1. reaction TiCpCl3* → TiCpCl2* + Cl* on Al-terminated γ-TiAl(110) precovered with 17.5 Al per nm², surface cell area 1.37 nm²: r²SCAN+rVV10//rev-vdW-DF2 (remark: the same calculation in rev-vdW-DF2 missed its lab check on clean surfaces' barriers; the energy of spin polarization is rev-vdW-DF2's; the slab's lower magnetic state isn't used; it binds differently on the clean surface; the clean surface's value is doubtful) ΔE_TS relative to the clean surface (gas-phase reference for both) -0.50 eV
2. hydroxylated hexagonal La2O3(0001) surface at a coverage of 10.0 OH nm⁻², surface O atom (bonded to 2 La, and to Ta of the adsorbate; 0.1 Å below the adsorbate-free surface's top heavy atom) beside the adsorbed product of the step O-H* + Ta(NtBu)(NEt2)3 → O-Ta(NtBu)(NEt2)2* + HNEt2, adsorption density 0.83 nm⁻²: HSE06 ΔSCF on r²SCAN+rVV10 geometries (remark: its lab check passed, but had no case like this; one of several forms of this termination; the surface is metastable, as it has a lower form; the product may have lower forms; a little less sure, as it converged slowly) BE(O 1s) relative to E_vac of the surface prior to adsorption (single-line experimental calibration) 532.72 eV
3. amorphous In-Zn oxide (In:Zn = 1:2), In atom (bonded to 6 O; 3.91 Å from the defect) at an O vacancy holding one H (charge -1; as H on metal; the missing O was bonded to 1 In and 3 Zn; nearest metals Zn at 1.9 Å, Zn at 2.1 Å, In at 2.3 Å, Zn at 2.4 Å and Zn at 2.8 Å): r²SCAN (remark: not checked against measurements; a learned potential made the glass; it may ionize in a larger cell; metals trap two of the electrons, and in HSE06 such forms are almost never as stable as charge +1; without the cell's charged background, about 0.2 eV higher per unit of positive charge; with the core hole its sign may differ) In 1s binding energy shift without final-state effects, relative to the In average in the defect-free film 0.19 eV, change in the atom's initial-state In 1s binding energy on introducing the defect -0.17 eV
4. cleavage of the Zr–O bond by aqueous F⁻ in the Zr(OH)3-OZr(OH)3 cluster model of ZrO2, no explicit water beyond the model, etchant concentration 1 mol·L⁻¹, initial binding of the new group at the metal: PBE0-D3(BJ)/SMD//B3LYP-D4 (remark: this method missed its lab check; includes the metal's uptake of water; the metal may hold too few waters; with so few waters the separated reactants lie too high, so the etchant seems too reactive; forms with a further bridge, which can be much lower, were left out) complexation free energy at 25 °C (reactant complex minus separated reactants) -51.2 kJ mol⁻¹, activation free energy from the separated reactants to the first transition state (Zr–F bond formation) at 25 °C -31.7 kJ mol⁻¹, Gibbs energy with respect to the infinitely separated reactants of the intermediate with the bond intact and a new group other than water coordinated to the metal at 25 °C -93.6 kJ mol⁻¹, Gibbs free energy change ΔG on going from the separated reactants to the second TS (Zr–O scission) at 25 °C -7.8 kJ mol⁻¹, G_rel of the product complex (25 °C, reference: infinitely separated reactants) -13.9 kJ mol⁻¹
5. amorphous In-Ga-Zn oxide (In:Ga:Zn = 3:2:1), O atom (bonded to 3 In; 2.89 Å from the defect) at an O vacancy with two H 2.1 and 4.1 Å away (charge +2; as one H on metal and a hydroxyl; the missing O was bonded to 1 In and 2 Ga; the metals nearest to the vacant site are Ga at 2.4 Å, In at 2.5 Å, Ga at 2.6 Å, In at 3.2 Å and In at 3.3 Å): r²SCAN (remark: such values missed their lab check; a learned potential made the glass) ¹⁷O quadrupole coupling constant (C_Q) 4.65 MHz, η_Q 0.60
6. NH2 adsorbed on Ir(111) precovered with 9.7 O per nm², 1.03 nm² cell: optB88-vdW//rev-vdW-DF2 (remark: the same calculation in rev-vdW-DF2 missed its lab check on clean surfaces; the layer rearranges into a higher form than its reference, and a lower one may exist; the search may have missed a lower arrangement of the layer) E_form using NH3 gas and H2 gas as references 0.38 eV, E_ads − E_ads(clean surface), positive if weaker 0.86 eV
7. amorphous oxide with a metal composition of In:Ga:Zn = 2:1:3, O atom (neighbours Ga at 1.87 Å (which has 4 O), Zn at 2.03 Å (4 O), In at 2.06 Å (3 O), Zn at 2.17 Å (4 O); 3.27 Å from the defect) at an O vacancy (charge +2; the missing O was bonded to 2 In and 2 Zn; nearest metals In at 2.4 Å, In at 2.4 Å, Zn at 2.6 Å, Zn at 3.4 Å and Zn at 3.5 Å), spectral broadening 1 eV, measured ZnO peak used as the energy calibration standard: LAK with a full core hole on r²SCAN geometries (remark: such values missed their lab check; a learned potential made the glass) oxygen K-edge photoabsorption onset (defined by σ reaching 0.25 Mb) 530.75 eV, spectral centroid E_c of the oxygen K-edge absorption in the range 528 to 548 eV 538.54 eV, photon energy of the 1st of 4 absorption maxima at the oxygen K edge 531.1 eV, energy of the 2nd of 4 maxima in the oxygen K-edge X-ray absorption spectrum 534.3 eV, energy of the 3rd of 4 absorption maxima at the oxygen K edge 537.6 eV, energy position of peak 4 of 4 in the O K-edge X-ray absorption near-edge structure 541.0 eV
8. cubic scandium(III) oxide, Zr(Sc)-Zr(Sc), charge 0, on the Sc site with 6 O at 2.08 to 2.16 Å, atom: O with 2 Sc at 2.05 to 2.16 Å and 2 Zr at 2.09 to 2.11 Å, 2.1 Å from the defect: r²SCAN ΔSCF (remark: such values missed their lab check) ΔBE(O 1s) vs. defect-free bulk 0.42 eV, initial-state component of the oxygen 1s XPS chemical shift, referenced to the defect-free host 0.47 eV, core-hole screening component of the oxygen 1s XPS chemical shift vs. the defect-free crystal -0.05 eV
9. gas-phase oxidative addition IrCp + CH4 → IrH(CH3)Cp: PBE0-D3(BJ)//ωB97X-D3(BJ) (remark: the same calculation in ωB97M-V missed its lab check on transition metals' reaction enthalpies; strong spin-orbit coupling is left out) ΔH_rxn at 298 K -211.3 kJ mol⁻¹
10. zinc blende gallium(III) phosphide [#216], Si(Ga)-N(P), charge 0, spin 1/2, about Cs symmetry, nucleus: Ga with 1 N at 2.12 Å and 3 P at 2.39 to 2.41 Å, 3.29 Å from the atom with the most spin: PBEsol on HSE06 geometries (remark: probably depends on the cell's size; rough, as it's sensitive to the k-mesh; the isotropic part lacks core polarization) ⁶⁹Ga isotropic hyperfine coupling 138 MHz, anisotropic part (A∥ − a_iso)/2 of the ⁶⁹Ga hyperfine interaction 7.10 MHz
11. amorphous gallium zinc oxide with an atomic Ga:Zn ratio of 1:2, Ga atom (neighbours O at 1.84, 1.88 and 1.91 Å; H at 1.54 Å; nearest metal Zn at 2.79 Å; 1.54 Å from the defect) at an O vacancy holding one H (charge -1; as H on metal; the missing O was bonded to 3 Ga; nearest metals Ga at 1.5 Å, Ga at 1.9 Å, Ga at 2.0 Å, Zn at 2.5 Å and Zn at 3.4 Å): r²SCAN ΔSCF (remark: not checked against measurements; a learned potential made the glass; it may ionize in a larger cell; metals trap two of the electrons, and in HSE06 such forms are almost never as stable as charge +1; without the cell's charged background, about 0.2 eV higher per unit of positive charge) gallium 2p core-level binding energy minus its mean value in the film without defects -0.46 eV
12. β-trisilicon tetranitride [#176], Ti(Si)-C(Si), total magnetic moment 0 μB for q = -2 and 1 μB for q = -3, metastable configuration at q = -3: HSE06 (remark: the spin is unsure; such energies were too low in their lab check) vertical photoionization energy for electron emission from charge state -3 1.49 eV, vertical emission energy for radiative hole capture at charge state -3 4.27 eV, optical ionization energy (vertical) for hole detrapping from charge -2 5.74 eV
13. monoclinic ZrO2 [P21/c], Sc on Zr's site next to Ti on Zr's site, charge 0, spin 1/2, about C1 symmetry, nucleus: Ti with 7 O at 1.81 to 2.44 Å, part of the defect, 4.21 Å from the atom with the most spin: PBEsol on HSE06 geometries (remark: a lower, rearranged state exists) spin density integrated over the atom's Voronoi cell -0.002 electrons
14. amorphous oxide with a metal composition of In:Ga:Zn = 3:1:1, O atom (bonded to 2 In, 1 Ga and 1 Zn; 2.53 Å from the defect) at an O vacancy holding one H (charge -1; as H on metal; the missing O was bonded to 2 In and 2 Zn; nearest metals Zn at 1.7 Å, In at 1.9 Å, Zn at 2.2 Å, In at 2.4 Å and Zn at 3.3 Å): r²SCAN (remark: such values missed their lab check; a learned potential made the glass; it may ionize in a larger cell; metals trap two of the electrons, and in HSE06 such forms are almost never as stable as charge +1) ¹⁷O quadrupole coupling constant (C_Q) -1.26 MHz, η_Q 0.34
15. magnesia [#225], Vac(Mg)-Ti(Mg), charge -2, spin 1, about C2v symmetry, nucleus: Ti with 6 O at 2.09 to 2.21 Å, part of the defect and with the most spin: r²SCAN on HSE06 geometries spin density integrated over the atom's Voronoi cell 1.665 electrons
16. gaseous MoCl5(NHtBu), name: (tert-butylamido)pentachloromolybdenum: G0W0@ωB97X-D3(BJ)//ωB97X-D3(BJ) (remark: not checked against measurements) binding energy of occupied level 13, counted from the highest, with levels of like energy grouped 14.2 eV, binding energy of occupied level 14, counted from the highest, with levels of like energy grouped 14.2 eV, binding energy of occupied level 15, counted from the highest, with levels of like energy grouped 14.4 eV, binding energy of occupied level 16, counted from the highest, with levels of like energy grouped 14.6 eV, binding energy of occupied level 17, counted from the highest, with levels of like energy grouped 15.5 eV, binding energy of occupied level 18, counted from the highest, with levels of like energy grouped 16.1 eV
17. ZB gallium(III) arsenide, H(i)-Ga(As), lowest-energy structure taken separately for each charge: DD-r²SCAN transition level ε(1-/0) measured from the VBM 0.45 eV, pressure coefficient of ε(0/-1) − E_V -3 meV/GPa, pressure coefficient of the energy separation from the (0/-1) level up to the CBM 116 meV/GPa
18. bond-switch-generated a-SiO2 of normal density, one Cl2 molecule, at one cell's bottleneck, in a ring of 8 Si and 8 O atoms, centred 2.41 Å from the nearest atom of the undisturbed glass, closest contact Cl to O 2.65 Å: transition-state theory on r²SCAN+rVV10 (remark: not checked against measurements; the glass is a bond-switching model; may hold only below about 10^4 Pa; uncertain by an order of magnitude or more; a real film may be far more permeable) log10(P in mol/m/s/Pa) for the given cell, dilute-gas regime, 25 °C -44.1
19. AlEt3 adsorbed on GaN(0001), with OH on three in four of the top Ga atoms and H2O on the rest, undissociated, 0.95 molecules/nm²: r²SCAN+rVV10 (remark: the slab has an unscreened polarization field; the surface is metastable, as it has a lower form; at best metastable, as a reacted form is lower in r2SCAN+rVV10) net atoms-in-molecules (Bader) charge on the adsorbate 0.09 e, change in vacuum level on adsorption 0.68 eV
20. thermal ALD of Pt on Pt(111) from Pt(CH3)3Cp, then O3, doses: 10 Pa for 2 s then 100 Pa for 10 s, with 5 s purges: a mean-field microkinetic model on r²SCAN+rVV10//rev-vdW-DF2 (worse than guessing on published processes) (remark: this model missed its lab check; the precursor already loosens a ligand as it lands; the model has no sink for the precursor's carbon, so any that stays limits growth; no sign that the precursor is stable; saturation is unsure, as dense layers rebuild the surface) top of the ALD temperature window over a 50 to 400 °C sweep 400 °C
21. titanium interstitial in amorphous Pd80Si20, optimized from starting points in the largest free-volume pockets, avg. over sites: r²SCAN (remark: not checked against measurements; a learned potential made the glass; other atoms move most in some hops) transition-state solution energy for the easiest hop, relative to bulk titanium -0.41 eV
22. tantalum aluminum carbide Ta2AlC [#194], Zn(i) center: RPBE on r²SCAN geometries (remark: not checked against measurements) heat of solution of Zn from bulk zinc 1.59 eV
23. amorphous Si2N2O surface with 1.7 NH2/nm², 3.4 OH/nm² and 3.4 NH/nm², etch step (*NH)2(*O)Si(OH) + HF(g) → (*NH)2SiF(OH) + *OH (HF breaking the Si-O back bond), central Si with r(Si–O) = 1.62, 1.66 Å and r(Si–N) = 1.70, 1.73 Å before reaction, scissile bond 1.66 Å, A_cell = 1.18 nm²: r²SCAN+rVV10 (remark: its edge-sharing tetrahedra may be unusually reactive; one patch of a glass that a learned potential made; one site of one small amorphous model; the product has a lower form; the surface is metastable, as it has a lower form) change in outward dipole moment per cell from the initial surface to the adsorbed products 0.03 e Å
24. stibnite antimony(III) sulfide, Au(Sb) center, at the 4c position, 6 × S at ⟨d⟩ = 2.84 Å: r²SCAN+rVV10 with HSE06 band edges (remark: a charge may not be stable; a further charge may be stable) maximum stable charge state, q_max 2 e
25. V_Ga near the interface of HfO2 with the (0001) face of GaN, 0.9-Å depth in GaN relative to interface 1, (0001) (Ga-polar) GaN face adjoining HfO2, bonded to 3 N plus 1 O atoms: HSE06 (remark: one site in one model; the defect moves or rebonds away from this site; includes a wider rearrangement of the stack; not converged with the cell's size; this method missed its lab check) (+1/-2) charge transition level above the VBM of GaN 1.90 eV, depth of the (+1/-2) level below the GaN conduction band minimum 1.31 eV, (+1/-2) charge transition level above the a-HfO2 VBM 2.96 eV, E_C − E_t (+1/-2, a-HfO2) 2.59 eV
26. bixbyite yttrium(III) oxide, Ca(Y) center, charge 0, spin 1/2, on the Y site with 6 O at a mean 2.28 Å, about C1 symmetry, nucleus: Y with 6 O at 2.17 to 2.53 Å, 2.53 Å from the atom with the most spin: DD-PBE0 on HSE06 geometries (remark: a lower, rearranged state exists; the isotropic part lacks core polarization) ⁸⁹Y Fermi contact coupling a_iso 8.08 MHz, anisotropic ⁸⁹Y hyperfine parameter b (A∥ = a + 2b) -2.04 MHz
27. the gas-phase ion-pair formation e⁻ + LaCl3(py) → LaCl2(py)⁺ (rearranged) + Cl⁻ + e⁻, py: pyridine: B2GP-PLYP-D3(BJ)//ωB97X-D3(BJ) (remark: not checked against measurements) minimum energy thermochemically required for the reaction at 0 K 6.94 eV
28. chlorinated m-HfO2(-111) with 2.3 on-top Cl and 6.9 bridge-site Cl per nm², one impact of a neutral 15 eV Ar atom, incident along the normal, aimed at a point 0.1 Å from the highest atom, which is Cl, on a line that passes 0.07 Å from Cl 2.1 Å above the top and 0.70 Å from Hf 0.2 Å below the top, slab at 0 K: r²SCAN molecular dynamics (remark: one trajectory, not a mean) Ar projectile depth at deepest penetration (from the topmost host atom, positive downward) -3.50 Å, projectile–Cl distance of closest approach 1.82 Å
29. bare (10-10) surface of AlN, ordered monolayer of the sulfonic acid C4H10O3S (R-SO3H → RSO3* + H*, R = butyl, H* on a surface anion), Γ = 3.24 molecules nm⁻², 1/cell: rev-vdW-DF2 (remark: this kind of calculation missed its lab check; such changes were mostly too negative) Φ_coated − Φ_uncoated (step in E_vac at zero band bending) -0.71 eV
30. Mo [Im-3m], Si-Cl pair (Si on Mo's site and Cl on Mo's site), 108-site supercell, 4.79 Å apart, on lattice sites 4.46 Å apart, sharing no host neighbours: PBEsol on rescaled r²SCAN geometries (remark: the same calculation in r2SCAN missed its lab check on indium's pairs in Cu and Ag; may not be converged with the k-mesh) binding energy (positive for attraction) 0.000 eV
31. aqueous [Ga(C6H6NO6)(H2O)2] complex, octahedral, singlet, ligand bound by 1 amine N and 3 carboxyl O; ligand, in any protonation state: nitrilotriacetate: B3LYP-D4/C-PCM with no outer waters shortest Ga–O bond distance to the ligand's carboxyl O 1.950 Å, max r(Ga–O) for bound carboxyl O 1.962 Å, d(Ga–N_amine) 2.116 Å, shortest bond distance between gallium and an aqua ligand 2.000 Å, longest Ga–water bond distance 2.073 Å
32. rutile-SnO2(110), adsorbate-free, reaction Hf(NMe2)4 → Hf(NMe2)3* + NMe2* (dissociative adsorption), 1.29 nm² surface cell: rev-vdW-DF2//r²SCAN+rVV10 (remark: not checked against measurements; an electron probably moves on adsorption; charge probably enters the slab's conduction band, so it's sensitive to the k-mesh and method; sensitive to the slab's thickness; the surface has already gained unpaired spins) adsorption energy before reaction, E(adsorbed) − E(separated) -4.11 eV